4H-silicon carbide (P63mc, #186), silver-on-silicon substitution, 4H polytype, charge +1, spin 1, on the hexagonal site of Si, about C1 symmetry, nucleus: Si with 4 C at 1.85 to 1.89 Å, 1.85 Å from the atom with the most spin | DD-PBE0 on HSE06 geometries (remark: the isotropic part lacks core polarization) | A_iso(²⁹Si) 10.0 MHz | ²⁹Si anisotropic hyperfine parameter b (with A∥ = a + 2b) -0.31 MHz